Task: estimate the r²SCAN+rVV10 result for ZrO2 in the tetragonal P42/nmc phase with 3.12% strontium and 6.25% niobium substitution on the cation sublattice (stress-free, Zr29Nb2SrO64 SQS supercell, one configuration).
Answer: V per cation 33.76 Å^3

Task: estimate the r²SCAN+rVV10 result for the antipolar Pbca phase of HfO2 with La and V substituted on 3.12% and 3.12% of the cation sites, respectively (stress-free, Hf30LaVO64 SQS supercell, one configuration).
Answer: V per cation 33.06 Å^3

Q: What does r²SCAN+rVV10 give for Zn0.67Mg0.33O in the sodium chloride structure with Li occupying 4.17% of the cation positions and 2.08% of the O positions left vacant to balance the charge (stress-free, Zn30Mg16Li2O47 SQS supercell, one configuration)?
A: The V per cation is 18.92 Å^3.

Q: What does r²SCAN+rVV10 give for Pca2₁ HfO2 with 12.5% Al on cation sites, compensated by vacancies on 3.12% of O sites (Hf28Al4O62 SQS (one configuration), (111) film strained biaxially by -2%, collective polarization reversal with role reversal of polar and spacer layers) (remark: a more distorted form of the stress-free polar phase is lower)?
A: The volume per cation site at the transition state is 32.31 Å^3 and the computed energy gap (at the transition state) is 4.52 eV.